Simulation summary

| Formula | Symmetry | Theory | Remark | Result |
|---|---|---|---|---|
| HfCu4Al3 | P4/mmm | PET-OMat-S (machine-learned potential) | - | bulk modulus 125 GPa |
| NiAs-type CoS | P63/mmc | DFT-PBEsol | without LO-TO splitting | highest zone-center phonon frequency 318 cm-1 |
| B2 HfNi | - | DFT-r2SCAN | - | density of states within about 0.2 eV of the Fermi level 0.821 states/eV per atom; mean Fermi velocity 5.035 10⁵ m/s; Drude plasma energy (mean over directions) 6.006 eV; resistivity times mean free path, ρλ (mean over directions) 7.291 10⁻¹⁶ Ω m² |
| CdZn4SSe4 | Imm2 | DFT-r2SCAN | - | volume 23.2 Å³/atom |